Computed values

antipolar o-ZrO2 (Pbca) with 12.5% Gd cation substitution compensated by 3.12% vacancies on the O sublattice, in-plane cell vectors of the polar phase's (111) plane scaled by -2% biaxial strain, own orientation of lowest energy, one special quasi-random Zr28Gd4O62 cell / DFT (PBEsol) (remark: not checked against measurements; 4f levels left out) / calculated Eg (counting any defect levels): 3.70 eV
antipolar o-Hf0.25Zr0.75O2 (Pbca) with 12.5% Gd cation substitution compensated by 3.12% vacancies on the O sublattice, stress-free, Zr21Hf7Gd4O62 SQS supercell, one configuration / DFT (LDA) (remark: not checked against measurements; 4f levels left out) / calculated Eg (counting any defect levels): 3.75 eV
perovskite BaZrO3 with 1 Zn for Zr and 2 La for Ba in 8 formula units, lowest arrangement found, stress-free, space group P1 / DFT (PBEsol) (remark: not checked against measurements) / calculated Eg: 2.78 eV
monolayer H-WTe2 on a monolayer of polar CuInP2S6, √3×√3 on 1×1 cells, rotated by 30°, the polar layer strained to fit, the polar layer's dipole towards H-WTe2, which lies on its side with the Cu / rev-vdW-DF2 (remark: not checked against measurements) / calculated Eg: 0.77 eV
tetragonal (P42/nmc) HfO2 with N on 3.12% of the anion sites and compensating vacancies on 1.56% of the O sites, clamped to the polar phase's (001) plane at -2% biaxial strain, in its own lowest orientation, Hf32O61N2 cell / HSE06 on r²SCAN+rVV10 geometries (remark: not checked against measurements; the tetragonal cell is distorted, and is tetragonal only on average) / calculated Eg (counting any defect levels): 5.17 eV
wurtzite AlN with Mg on 16.7% of the cation sites and Si on 16.7% of the cation sites, (0001) film at +2% biaxial strain, one quasi-random Al32Mg8Si8N48 cell, lowest unconstrained path found for polarization reversal in 48 formula units / HSE06 on r²SCAN+rVV10 geometries / calculated Eg (at the transition state): 4.02 eV
two-layer stack of CdI2-type ZnBr2 atop PtSe2 in antiparallel AbC BaC order, stacking sequence read from the bottom up, capital letters denote anions, lattice-matched by strain / rev-vdW-DF2 (remark: not checked against measurements) / calculated Eg: 1.34 eV
(Ca, Zr) co-doped layered hexagonal GaN with 8.33% Ca and 8.33% Zr on the cation sites, layers held flat, epitaxial constraint: wurtzite-phase (0001), biaxial strain 0%, single quasirandom configuration, Ga40Ca4Zr4N48 / HSE06 on r²SCAN+rVV10 geometries (remark: this method missed its lab check) / calculated Eg (counting any defect levels): 2.73 eV
vacancy-compensated Lu-doped Pca2₁ HfO2, Lu on 6.25% of cation sites and vacancies on 1.56% of O sites, (111)-oriented film at 0% epitaxial strain, biaxial, one Hf30Lu2O63 special quasirandom structure, uniform switching through the t-phase / HSE06 on r²SCAN+rVV10 geometries / calculated Eg (at the transition state): 5.51 eV
zinc- and tin-codoped wurtzite GaN, with 8.33% and 8.33% of cation sites occupied, respectively, zero stress, one Ga40Zn4Sn4N48 SQS supercell, best unconstrained minimum-energy path found for switching 48 f.u. / HSE06 on r²SCAN+rVV10 geometries / calculated Eg (at the transition state): 2.19 eV
an α-In2Se3-type monolayer of Al2S2Se (S-Al-S-Al-Se from the bottom), relaxed from a polar start, fourfold metal below and sixfold above / HSE06 on r²SCAN+rVV10 geometries (remark: not checked against measurements) / calculated Eg: 1.91 eV
R-stacked bilayer H-WTe2 in the AbA BcB configuration, stacking listed bottom to top, anions in uppercase / HSE06 on r²SCAN+rVV10 geometries (remark: not checked against measurements) / calculated Eg: 1.42 eV
monoclinic (P21/c) ZrO2 with Sc on 12.5% of the cation sites and compensating vacancies on 3.12% of the O sites, clamped to the polar phase's (111) plane at +2% biaxial strain, in its own lowest orientation, one quasi-random Zr28Sc4O62 cell / DFT (r2SCAN) (remark: not checked against measurements) / calculated Eg (counting any defect levels): 4.06 eV
GaN with 8.33% cation-site In doping in the layered-hexagonal (h-BN-type) phase, layers held planar, epitaxial constraint: wurtzite-phase (0001), biaxial strain -2%, single quasirandom configuration, Ga44In4N48 / HSE06 on r²SCAN+rVV10 geometries (remark: this method missed its lab check) / calculated Eg (counting any defect levels): 2.99 eV
perovskite SrZrO3:Hf (6 Hf_Zr per 8 f.u.), stress-free P21/m structure, one SQS configuration / DD-PBE0 on r²SCAN+rVV10 geometries (remark: not checked against measurements) / calculated Eg: 6.16 eV
beryllium- and silicon-codoped wurtzite AlN, with 16.7% and 16.7% of cation sites occupied, respectively, unstressed, one Al32Be8Si8N48 SQS, uniform polarity inversion across the flat-layer hexagonal state / HSE06 on r²SCAN+rVV10 geometries / calculated Eg (at the transition state): 4.16 eV
indium- and gadolinium-codoped wurtzite AlN, with 8.33% and 8.33% of cation sites occupied, respectively, stress-free, Al40In4Gd4N48 SQS supercell, one configuration / DFT (LDA) (remark: the same calculation in HSE06 missed its lab check; 4f levels left out) / calculated Eg (counting any defect levels): 2.97 eV
AbC/AbC-stacked SnSSe over SnS2 (S, Sn and Se planes from the bottom up), stacking sequence read from the bottom up, capital letters denote anions, lattice-matched by strain / r²SCAN+rVV10 (remark: not checked against measurements) / calculated Eg: 1.22 eV
tetragonal (P42/nmc) HfO2 with Sc on 6.25% of the cation sites and H on 3.12% of the anion sites, stress-free, one quasi-random Hf30Sc2O62H2 cell / hybrid DFT (HSE06) (remark: not checked against measurements) / calculated Eg (counting any defect levels): 6.00 eV
strontium- and zirconium-codoped wurtzite GaN, with 12.5% and 12.5% of cation sites occupied, respectively, stress-free, Ga36Sr6Zr6N48 SQS supercell, one configuration / DFT (LDA) (remark: the same calculation in HSE06 missed its lab check) / calculated Eg (counting any defect levels): 0.98 eV
a bilayer of PtSSe (Se-Pt-S from the bottom) on PtSSe (S-Pt-Se from the bottom) in AbC AcB stacking, sites lettered from the bottom, anions in capitals / rev-vdW-DF2 with spin-orbit coupling (remark: not checked against measurements) / calculated Eg: 0.88 eV
tetragonal (P42/nmc) HfO2 with Al on 6.25% of the cation sites and H on 3.12% of the anion sites, stress-free, one quasi-random Hf30Al2O62H2 cell / hybrid DFT (HSE06) (remark: not checked against measurements; the tetragonal cell is distorted, and is tetragonal only on average) / calculated Eg (counting any defect levels): 6.14 eV
anion-substituted t-phase ZrO2 (P42/nmc) with 3.12% N and 3.12% Cl on anion sites, Zr32O60N2Cl2 cell at its equilibrium lattice parameters / DFT (LDA) (remark: not checked against measurements; the tetragonal cell is distorted, and is tetragonal only on average) / calculated Eg (counting any defect levels): 3.50 eV
layered hexagonal (held flat) ZnO with Li on 25% of the cation sites and Al on 25% of the cation sites, stress-free, one quasi-random Zn24Li12Al12O48 cell / DFT (PBEsol) (remark: the same calculation in HSE06 missed its lab check) / calculated Eg (counting any defect levels): 0.94 eV
rock salt Zn0.67Mg0.33O with uncompensated vacancies on 4.17% of the O sites, stress-free, one quasi-random Zn32Mg16O46 cell / HSE06 on r²SCAN+rVV10 geometries (remark: this method missed its lab check) / calculated Eg (counting any defect levels): 1.89 eV
Pca2₁ ZrO2 with Sr on 6.25% and Mo on 6.25% of the cation sites, zero stress, one Zr28Sr2Mo2O64 SQS supercell, best unconstrained minimum-energy path found for switching 32 f.u. / HSE06 on r²SCAN+rVV10 geometries / calculated Eg (at the transition state): 3.36 eV
Pca2₁ HfO2 with Mg on 6.25% and Mo on 6.25% of the cation sites, stress-free, Hf28Mg2Mo2O64 SQS supercell, one configuration / HSE06 on r²SCAN+rVV10 geometries (remark: not checked against measurements) / calculated Eg (counting any defect levels): 3.12 eV
polar orthorhombic (Pca21) ZrO2 with Ba on 6.25% of the cation sites and compensating vacancies on 3.12% of the O sites, clamped to the polar phase's (001) plane at 0% biaxial strain, in its own lowest orientation, one quasi-random Zr30Ba2O62 cell / DFT (PBEsol) (remark: not checked against measurements) / calculated Eg (counting any defect levels): 3.64 eV
B3-type ZnO:Zr with cation-site occupancies of 2.08% Zr and 2.08% compensating vacancies, stress-free, Zn46ZrO48 SQS supercell, one configuration / HSE06 on r²SCAN+rVV10 geometries (remark: this method missed its lab check) / calculated Eg (counting any defect levels): 2.35 eV
Pca2₁ ZrO2 with Sr on 3.12% and Mo on 3.12% of the cation sites, fully relaxed, one Zr30SrMoO64 SQS, uniform shift-across (SA) switching path through Pbcm, O passing through the cation planes / HSE06 on r²SCAN+rVV10 geometries / calculated Eg (at the transition state): 3.15 eV
gadolinium- and tantalum-doped TiO2 anatase (1 Gd and 1 Ta in place of titanium in 16 formula units), lowest-energy configuration found, zero stress, space group P1 / DD-PBE0 on r²SCAN+rVV10 geometries (remark: not checked against measurements; 4f levels left out) / calculated Eg: 3.60 eV
Pca2₁ ZrO2 with Sc on 9.38% and V on 9.38% of the cation sites, fully relaxed, one Zr26Sc3V3O64 SQS, uniform shift-across (SA) switching path through Pbcm, O passing through the cation planes / HSE06 on r²SCAN+rVV10 geometries / calculated Eg (at the transition state): 3.24 eV